First-principles data

[r2SCAN+rVV10] substrate-free Hf0.5Zr0.5O2 film 6 cation layers thick, cut parallel to the (-111) plane of the monoclinic P21/c crystal, Hf and Zr in alternate planes, 2×1 cell, bare, doped with 2 La for Hf and 1 O vacancy per 88 Å² cell, dopants in the middle layers (remark: not checked against measurements): solution energy (taking up hexagonal La2O3 and giving off monoclinic HfO2) = 1.120 eV per La, magnitude of the change on doping in the vacuum-level step = 0.34 eV